Simulation summary

| Crystal | Symmetry | Case | Method | Remark | Result |
|---|---|---|---|---|---|
| Si | - | complex formed by tellurium at a substitutional site and bismuth at a substitutional site, net spin 1 μB at charge +2 and 0 μB at charge +1 | r²SCAN + one-dimensional multiphonon theory with HSE06 coupling | one charge is never the lowest (negative U); it has rearranged away from the named sites; the pair isn't bound at some charges; one charge would lose its carrier to a band; such values missed their lab check badly, and real capture can be far faster | direct multiphonon capture cross-section at 300 K (hole capture at charge +1) 3.2e-19 cm² |
| corundum (Al₂O₃) | - | complex formed by the oxygen vacancy and a carbon atom occupying an aluminum lattice site, net spin 0 μB at charge +1 and 1 μB at charge 0, in a metastable form at charge +1 | r²SCAN + one-dimensional multiphonon theory with HSE06 coupling | it has rearranged away from the named sites; one charge is never the lowest (negative U); other routes probably dominate; depends on where the coupling is taken; such values missed their lab check badly, and real capture can be far faster | direct multiphonon capture cross-section at 300 K (electron capture at charge +1) 2.5e-20 cm² |
| HfZrO4 | Pc | Ge on Hf's site, net spin 0 μB at charge 0 and 1 μB at charge -1 | HISS + one-dimensional multiphonon theory with HSE06 coupling | one charge is never the lowest (negative U); one vibration describes it poorly; from an extrapolated curve; such values missed their lab check badly, and real capture can be far faster | direct multiphonon capture cross-section at 300 K (electron capture at charge 0) 3.6e-16 cm² |
| C-type Y₂O₃ | - | vanadium atom occupying an yttrium lattice site, on the Y site with 6 O neighbours at a mean 2.28 Å, net spin 2 μB at charge 0 and 3 μB at charge -1 | HISS + one-dimensional multiphonon theory with HSE06 coupling | such values missed their lab check badly, and real capture can be far faster | direct multiphonon capture cross-section at 300 K (electron capture at charge 0) 1.2e-15 cm² |
| GaAs | - | complex formed by the arsenic vacancy and a boron atom occupying a gallium lattice site, net spin 1 μB at charge 0 and 0 μB at charge -1, in a metastable form at charge 0 | r²SCAN + one-dimensional multiphonon theory with HSE06 coupling | the same atoms are lower as another defect; a lower electronic state was found; the pair isn't bound at some charges; one vibration describes it poorly; such values missed their lab check badly, and real capture can be far faster | direct multiphonon capture cross-section at 300 K (electron capture at charge 0) 2.1e-15 cm² |
| monoclinic HfO₂ | - | complex formed by the oxygen vacancy and a barium atom occupying a hafnium lattice site, on the O site with 3 Hf neighbours at a mean 2.08 Å, net spin 0 μB at charge -2 and 1 μB at charge -3 | HISS + one-dimensional multiphonon theory with HSE06 coupling | such values missed their lab check badly, and real capture can be far faster | direct multiphonon capture cross-section at 300 K (electron capture at charge -2) 6.4e-20 cm² |
| wurtzite GaN | P63mc | P on N's site next to interstitial F, net spin 0 μB at charge +3 and 1 μB at charge +2, in a metastable form at charge +3 | HISS + one-dimensional multiphonon theory with HSE06 coupling | it has rearranged away from the named sites; one charge is never the lowest (negative U); the repulsion is overstated; such values missed their lab check badly, and real capture can be far faster | direct multiphonon capture cross-section at 300 K (hole capture at charge +2) 8.8e-20 cm² |
| monoclinic ZrO₂ | - | technetium atom occupying a zirconium lattice site, net spin 2 μB at charge -1 and 1 μB at charge -2 | DD-r²SCAN + one-dimensional multiphonon theory with HSE06 coupling | the spin is unsure; such values missed their lab check badly, and real capture can be far faster | direct multiphonon capture cross-section at 300 K (electron capture at charge -1) 5.6e-17 cm² |
| InGaZnO₄ | P2/m, monoclinic | complex formed by a native oxygen interstitial and a tungsten atom occupying an indium lattice site, with its cations ordered, on the In site with 6 O neighbours at a mean 2.19 Å, net spin 1 μB at charge +2 and 0 μB at charge +1, in a metastable form at charge +1 | DD-r²SCAN + one-dimensional multiphonon theory with HSE06 coupling | one charge is never the lowest (negative U); other routes probably dominate; such values missed their lab check badly, and real capture can be far faster | direct multiphonon capture cross-section at 300 K (electron capture at charge +2) 1.7e-17 cm² |
| beta-Ga₂O₃ | - | complex formed by the oxygen vacancy and a beryllium atom occupying a gallium lattice site, on the Ga site with 6 O neighbours at a mean 2.00 Å and the O site with 3 Ga neighbours at a mean 1.87 Å, net spin 1 μB at charge 0 and 0 μB at charge -1, in a metastable form at charge 0 | r²SCAN + one-dimensional multiphonon theory with HSE06 coupling | one charge is never the lowest (negative U); the host also self-traps holes; from an extrapolated curve; other routes probably dominate; near or past the s-wave limit, so it only shows fast capture; such values missed their lab check badly, and real capture can be far faster | direct multiphonon capture cross-section at 300 K (hole capture at charge -1) 2.3e-14 cm² |
| cubic In₂O₃ | - | manganese atom occupying an indium lattice site, on the In site with 6 O neighbours at a mean 2.18 Å, net spin 3 μB at charge +1 and 4 μB at charge 0, in a metastable form at charge 0 | DD-r²SCAN + one-dimensional multiphonon theory with HSE06 coupling | the host also self-traps holes; from an extrapolated curve; such values missed their lab check badly, and real capture can be far faster | direct multiphonon capture cross-section at 300 K (hole capture at charge 0) 1.8e-18 cm² |
| anatase TiO2 | I41/amd | Mg on Ti's site, net spin 2 μB at charge +2 and 1 μB at charge +1 | HSE06 + one-dimensional multiphonon theory | the same atoms are lower as another defect; the carrier changes its orbital on the way; from an extrapolated curve; other routes probably dominate; such values missed their lab check badly, and real capture can be far faster | direct multiphonon capture cross-section at 300 K (electron capture at charge +2) 9.8e-22 cm²; direct multiphonon capture cross-section at 150 K (electron capture at charge +2) 2.5e-22 cm²; direct multiphonon capture cross-section at 450 K (electron capture at charge +2) 4.7e-21 cm²; direct multiphonon capture coefficient at 300 K (electron capture at charge +2) 1.2e-14 cm³/s; activation energy of the capture cross-section near 300 K (electron capture at charge +2) 0.09 eV |
| C | Fd-3m | Si on C's site next to interstitial H, net spin 1 μB at charge 0 and 0 μB at charge -1, in a metastable form at charge -1 | r²SCAN + one-dimensional multiphonon theory with HSE06 coupling | the pair isn't bound at some charges; other routes probably dominate; such values missed their lab check badly, and real capture can be far faster | direct multiphonon capture cross-section at 300 K (electron capture at charge 0) 1.4e-20 cm² |
| 4H-SiC | P63mc | Be on Si's site next to Cl on C's site, on the hexagonal site of C and the quasi-cubic site of Si, net spin 1 μB at charge 0 and 0 μB at charge -1 | HSE06 + one-dimensional multiphonon theory | depends on the cell's size; such values missed their lab check badly, and real capture can be far faster | direct multiphonon capture cross-section at 300 K (electron capture at charge 0) 1.5e-14 cm²; direct multiphonon capture cross-section at 150 K (electron capture at charge 0) 2.2e-14 cm²; direct multiphonon capture cross-section at 450 K (electron capture at charge 0) 1.1e-14 cm²; direct multiphonon capture coefficient at 300 K (electron capture at charge 0) 2.9e-07 cm³/s; activation energy of the capture cross-section near 300 K (electron capture at charge 0) -0.02 eV |
| AlN | - | silver atom occupying an aluminum lattice site, net spin 3 μB at charge +1 and 2 μB at charge 0 | r²SCAN + one-dimensional multiphonon theory with HSE06 coupling | such values missed their lab check badly, and real capture can be far faster | direct multiphonon capture cross-section at 300 K (hole capture at charge 0) 1.8e-16 cm² |
| α-quartz SiO2 | P3221 | As on Si's site next to C on O's site, net spin 0 μB at charge -1 and 1 μB at charge -2, in a metastable form at charge -1 | r²SCAN + one-dimensional multiphonon theory with HSE06 coupling | it has rearranged away from the named sites; one charge is never the lowest (negative U); the pair isn't bound at some charges; the carrier changes its orbital on the way; from an extrapolated curve; the repulsion is overstated; such values missed their lab check badly, and real capture can be far faster | direct multiphonon capture cross-section at 300 K (electron capture at charge -1) 1.4e-24 cm² |
| ZnO | - | bismuth atom occupying a zinc lattice site, net spin 0 μB at charge +3 and 1 μB at charge +2 | HISS + one-dimensional multiphonon theory with HSE06 coupling | one vibration describes it poorly; other routes probably dominate; the repulsion is overstated; such values missed their lab check badly, and real capture can be far faster | direct multiphonon capture cross-section at 300 K (hole capture at charge +2) 1.1e-24 cm² |
| CaF₂ | Fm-3m, cubic | lanthanum atom occupying a calcium lattice site, net spin 1 μB at charge 0 and 0 μB at charge -1, in a metastable form at charge 0 | DD-r²SCAN + one-dimensional multiphonon theory with HSE06 coupling | such values missed their lab check badly, and real capture can be far faster | direct multiphonon capture cross-section at 300 K (electron capture at charge 0) 1.3e-14 cm² |
| β-Si₃N₄ | P6₃/m, hexagonal | complex formed by the nitrogen vacancy and a phosphorus atom occupying a silicon lattice site, on the N site with 3 Si neighbours at a mean 1.74 Å, net spin 0 μB at charge +2 and 1 μB at charge +1 | HISS + one-dimensional multiphonon theory with HSE06 coupling | one charge is never the lowest (negative U); one vibration describes it poorly; such values missed their lab check badly, and real capture can be far faster | direct multiphonon capture cross-section at 300 K (hole capture at charge +1) 1.8e-19 cm² |
| h-BN | P63/mmc | interstitial H, net spin 1 μB at charge 0 and 0 μB at charge -1 | DD-r²SCAN + one-dimensional multiphonon theory with HSE06 coupling | one charge is never the lowest (negative U); such values missed their lab check badly, and real capture can be far faster | direct multiphonon capture cross-section at 300 K (electron capture at charge 0) 1.2e-21 cm² |
| rutile SnO₂ | - | osmium atom occupying a tin lattice site, net spin 3 μB at charge +1 and 2 μB at charge 0 | HSE06 + one-dimensional multiphonon theory | other routes probably dominate; such values missed their lab check badly, and real capture can be far faster | direct multiphonon capture cross-section at 300 K (hole capture at charge 0) 5.7e-24 cm²; direct multiphonon capture cross-section at 150 K (hole capture at charge 0) 1.4e-24 cm²; direct multiphonon capture cross-section at 450 K (hole capture at charge 0) 3.7e-23 cm²; direct multiphonon capture coefficient at 300 K (hole capture at charge 0) 5.7e-17 cm³/s; activation energy of the capture cross-section near 300 K (hole capture at charge 0) 0.10 eV |